* YbPd (space group Pm-3m), (110) surface, ending in YbPd over YbPd: r²SCAN work function 3.09 eV
* chalcopyrite BeSiN2 (space group I-42d), C on N's site: r2SCAN with HSE06 band edges emission width at 300 K (electron capture at charge 0) 0.68 eV
* ZnBa₂Se₃ (space group Pnma), (001) facet, terminated by Zn over Se, from the bulk band edges: r2SCAN+rVV10 ionization potential 5.50 eV
* InBiTe₂ (space group R3m), Te_In, growth conditions most conducive to defect formation: r2SCAN+rVV10 with HSE06 band edges (remark: further charges may be stable; The perfect crystal gains by a distortion that a defect or a carrier set off in another calculation, so it is probably unstable at 0 K, and these numbers are for the undistorted form) formation energy with Fermi level in mid gap 0.87 eV
* Hf₃Ba₂O₈ (space group C2/m), Hfᵢ: HSE transition level above valence band (+4/+3) 4.01 eV, transition level below conduction band (+4/+3) 1.69 eV, transition level above valence band (+3/+2) 5.00 eV, transition level below conduction band (+3/+2) 0.70 eV
* ScKO₂ (space group R3̄m), V_K: r2SCAN with HSE06 band edges (remark: further charges may be stable) zero phonon line (electron capture at charge 0) 4.57 eV, relaxation energy (electron capture at charge 0) 1.08 eV, mean phonon energy (electron capture at charge 0) 57 meV, lower bound on the Huang Rhys factor (electron capture at charge 0) 18.9, classical barrier to nonradiative capture (electron capture at charge 0) 2.80 eV, emission peak if radiative (electron capture at charge 0) 3.48 eV
* P4ON6 (space group Pnnm), interstitial Cu: r2SCAN with HSE06 band edges (remark: further charges may be stable) unpaired electrons (charge +2) 1, unpaired electrons (charge +1) 0.00, unpaired electrons (charge -1) 0.00
* Cu₃Y₃Sb₄ (space group I4̄3d), Yᵢ, growth conditions most conducive to defect formation: r2SCAN with HSE06 band edges formation energy with Fermi level in mid gap 5.72 eV